Calculated properties

r2SCAN on HSE06 geometries gives Ag incorporated on the Al sublattice in alpha-aluminum(III) oxide (charge -1, spin 1/2, about C1 symmetry, nucleus: O with 3 Al at 1.79 to 1.91 Å and 1 Ag at 2.08 Å, 2.08 Å from the atom with the most spin) (remark: in a test radical the isotropic part was over 25% off the all-electron value) a ¹⁷O isotropic hyperfine coupling constant of -21.3 MHz and an anisotropic part b of the ¹⁷O hyperfine interaction (A∥ = a_iso + 2b) of -11.9 MHz.
HSE06 predicts that H_i in a-In-Si-O (In:Si = 5:1) (structure 4, 155 atoms per cell) (remark: a learned potential made the glass; not checked against measurements; the RPA puts such levels lower in energy; the trap may ionise in a larger cell) has a +1/-1 transition level depth below the conduction band edge, from the global-minimum site of each charge state of -0.65 eV.
LDA gives Nd-substituted polar orthorhombic ZrO₂ with Nd on 6.25% of cation sites and 1.56% of the O sites vacant to compensate it ((111)-oriented film at -2% epitaxial strain, biaxial, one Zr₃₀Nd₂O₆₃ special quasirandom structure, uniform switching through the Pbcm phase, oxygen ions passing through the cation planes) (remark: the same calculation in r2SCAN+rVV10 missed its lab check; real films switch at far lower fields) an intrinsic E_c from the steepest slope of the path (forward) of 14.6 MV/cm and a homogeneous-switching coercive field from the path's steepest slope, backward of 13.6 MV/cm.
r2SCAN+rVV10 gives interstitial oxygen close to the interface of a-HfO₂ on 1L MoS₂ (0.2 Å into the monolayer MoS2 from interface 2, bonded to 1 Hf + 1 S at charge 0, bonded to 1 H + 2 Hf at charge -2) (remark: one site in one model; the defect moves or rebonds away from this site; its depth differs with its charge; the same calculation in HSE06 missed its lab check) an ε(0/-2) − E_VBM (monolayer MoS₂) of 1.45 eV.
harmonic transition-state theory on rev-vdW-DF2 predicts that the reaction SiIN(CH3)2* → N(CH3)2* + SiI* on Si/Ti-terminated C54-TiSi2(131) (axes a < b < c) (remark: this method missed its lab check on barriers; the barrier may be far too high, as the path may not begin at the reactant's lowest pose) has a log10 of the reverse rate constant in s⁻¹ at 300 °C, per site at unit coverages of -1.3.
rev-vdW-DF2 predicts that the Sb_6 cluster supported on bare rutile TiO₂(110) (lowest-energy isomer identified, without surface reaction) (remark: the same calculation in r2SCAN+rVV10 missed its lab check; depends on the slab's thickness) has an E_b/n relative to isolated adatoms (positive = attractive) of 1.04 eV, an E_(N−1) + E_1 − E_N (adsorbed clusters and isolated adatom) of 0.90 eV, an average binding energy per atom of the supported cluster, free-atom reference (positive = bound) of 2.62 eV, a reaction energy for dissociation into adsorbed fragments of 4 and 2 atoms of 1.03 eV and a reaction energy for dissociation into adsorbed fragments of 3 and 3 atoms of 0.48 eV.
binary-encounter-Bethe (BEB) theory on G0W0 levels//ωB97X-D3(BJ) gives gaseous PH2Br (name: bromophosphine) (remark: not checked against measurements) a k_ion (Maxwellian electrons, k_BT = 2 eV) of 3e-16 m³/s, a k_ion (Maxwellian electrons, k_BT = 3 eV) of 2.4e-15 m³/s, a k_ion (Maxwellian electrons, k_BT = 5 eV) of 1.5e-14 m³/s and a k_ion (Maxwellian electrons, k_BT = 10 eV) of 7.2e-14 m³/s.
binary-encounter-Bethe (BEB) theory on G0W0 levels//ωB97X-D3(BJ) gives gaseous Se(OiPr)2 (name: diisopropoxoselenium) (remark: this method missed its lab check) a maximum total EI cross section of 25.2 Å².
r2SCAN gives Cr incorporated on the Si sublattice in sinoite (disilicon dinitride oxide) (overall spin moment 3 μB when the defect charge is -1, 4 μB when it is -2) (remark: such values missed their lab check) a PL FWHM (0 K, hole capture, initial charge -2) of 0.60 eV.
r2SCAN gives trinickel silicide (Pm3̄m, #221) (L1_2 structure, uniaxial tension along [100], all other stress components relaxed) (remark: run without spin, though a magnetic state lies lower at the highest stress; past the first instability in r2SCAN) a separation of the neighboring nickel atoms pulled apart most under tensile loading to 5% strain of 2.493 Å, a separation of the neighboring nickel atoms pulled apart most under tensile loading to 7.5% strain of 2.518 Å, a separation of the neighboring nickel atoms pulled apart most under tensile loading to 10% strain of 2.545 Å, a separation of the neighboring nickel atoms pulled apart most under tensile loading to 12.5% strain of 2.572 Å, a separation of the neighboring nickel atoms pulled apart most under tensile loading to 15% strain of 2.601 Å and a separation of the neighboring nickel atoms pulled apart most under tensile loading to 17.5% strain of 2.631 Å.
r2SCAN gives interstitial Cu near the interface of amorphous HfO2 on amorphous InGaZn4O7 (1.7 Å into the amorphous InGaZn4O7 from interface 2, bonded to 4 O at charge +3, bonded to 3 O + 2 Zn at charge +1) (remark: one site in one model; includes a wider rearrangement of the stack; the defect moves or rebonds away from this site; its depth differs with its charge) a U_eff (q = +2) of 1.25 eV.
BEEF-vdW on rev-vdW-DF2 geometries predicts that an ordered monolayer of the sulfonic acid C6H6O3S (R-SO3H → RSO3* + ½ H2, R = phenyl) on bare (110)-oriented tantalum surface (surface density 3.72 molecules per nm², 2 in each cell) (remark: not checked against measurements) has a Φ_bare of 5.02 eV.